Computed values

crystal	theory	remark	thermochemical threshold energy at 0 K [eV]
the gas-phase dissociative ionization e⁻ + SeCl(OtBu) → SeCl + OtBu⁺ (rearranged) + 2 e⁻	r2SCAN-D4//ωB97X-D3(BJ)	not checked against measurements	8.21